DFT results

We ran r2SCAN on a (112̄0) slab of Ti₂AlC (R3m, no. 160) (9.1 Å thick film) and found that its density of states within about 0.2 eV of the Fermi level is 0.696 states/eV per atom.
We ran rev-vdW-DF2 on a (0 1 0) slab of ScMoB₂ (Amm2, no. 38) (9.7 Å thick film) and found that its density of states within about 0.2 eV of the Fermi level is 0.674 states/eV per atom.
We ran r²SCAN+rVV10 on the (101) surface of Ti4CoAg (P4/mmm) (11.3 Å film) and found that its density of states within about 0.2 eV of the Fermi level is 0.725 states/eV per atom, its spin polarisation near the Fermi level is 19.01 % and its largest spin moment on one atom is 1.529 μB.
We ran r²SCAN+SOC on a (112̄0) slab of BaIr (P6₃/mmc, no. 194) (5.3 Å thick film) (remark: doubtful) and found that its density of states within about 0.2 eV of the Fermi level is 0.605 states/eV per atom.
We ran HSE06 on a (112̄0) slab of Co₂Ni₇ (P3̄1m, no. 162) (6.4 Å thick film) (remark: doubtful: the run may have ended in a false, metastable or unconverged electronic or spin state) and found that its density of states within about 0.2 eV of the Fermi level is 0.259 states/eV per atom, its spin polarisation near the Fermi level is -18.82 % and its largest spin moment on one atom is 2.143 μB.
When TiTaAl2C4 (C2/m) is calculated with LDA, the density of states within about 0.2 eV of the Fermi level is 0.339 states/eV per atom.
When a (1 1 0) slab of Pd₂NiAu₃Sn₆ (C2/m, no. 12) (8.1 Å thick film) is calculated with PBEsol, the density of states within about 0.2 eV of the Fermi level is 0.536 states/eV per atom.
When a (0001) slab of Pt₇Pd₂ (P3̄1m, no. 162) (6.8 Å thick film) is calculated with LDA, the density of states within about 0.2 eV of the Fermi level is 2.497 states/eV per atom.
When a (1 1 0) slab of Hf₃MoRu₂ (P4/mmm, no. 123) (6.8 Å thick film) is calculated with optB88-vdW, the density of states within about 0.2 eV of the Fermi level is 1.096 states/eV per atom.
We ran HLE17 on a slab cut parallel to the (001) plane of TaMo (~11 Å thick ({110} of the parent cubic lattice), outermost Ta replaced by Nb) and found that its density of states within about 0.2 eV of the Fermi level is 0.765 states/eV per atom.
We ran PBEsol on Ti₂V₂W₃ (R3̄m, no. 166) and found that its density of states within about 0.2 eV of the Fermi level is 1.386 states/eV per atom, its shear modulus (Hill average) is 67.89 GPa, its Young's modulus (Hill average) is 184.7 GPa, its elastic constant C11 is 308.0 GPa, its elastic constant C12 is 172.0 GPa and its elastic constant C13 is 179.7 GPa.
We ran TASK on a slab cut parallel to the (001) plane of CeTeCl (around 8 Å in thickness) and found that its density of states within about 0.2 eV of the Fermi level is 1.778 states/eV per atom, its spin polarisation near the Fermi level is 100 % and its largest spin moment on one atom is 1.039 μB.
We ran LDA on Ga₄AlPSb₄ (R3m, no. 160) and found that its density of states within about 0.2 eV of the Fermi level is 0.040 states/eV per atom.
We ran r²SCAN+SOC on the (001) surface of Ir5Rh4 (I4/mmm) (7.6 Å film) and found that its density of states within about 0.2 eV of the Fermi level is 1.461 states/eV per atom.
When a (1 1 0) slab of PdNi₂Al₃ (P4/mmm, no. 123) (6.2 Å thick film) is calculated with HSE03, the density of states within about 0.2 eV of the Fermi level is 0.379 states/eV per atom.
We ran HSE06 on RbSmSe₂ (R3̄m, no. 166) and found that its density of states within about 0.2 eV of the Fermi level is 0.729 states/eV per atom, its spin polarisation near the Fermi level is 99.58 % and its largest spin moment on one atom is 5.354 μB.